transition-state theory on rev-vdW-DF2//r2SCAN+rVV10 gives the reaction Hf(MeCp)2Me2 → C14H19Hf* + H* (by C-H scission; Hf(MeCp)2Me2 = dimethylbis(methylcyclopentadienyl)hafnium) at a full inhibitor layer of acetic acid (bound by AcOH → C2H3O2* + ½ H2; 7.4 per nm²) on bare W(110) (1.48 nm² cell, gas at 10 Pa) (remark: not checked against measurements; from a constrained structure, not a true saddle; its electronic state is in doubt; the final products' energy is unknown; the inhibitors move aside, over an unknown barrier; with estimated vibrations) a base-10 logarithm of the per-site net rate in s⁻¹ at 150 °C, assuming no competing reactions of -55.1, a base-10 logarithm of the per-site net rate in s⁻¹ at 250 °C, assuming no competing reactions of -45.2 and a base-10 logarithm of the per-site net rate in s⁻¹ at 350 °C, assuming no competing reactions of -38.4.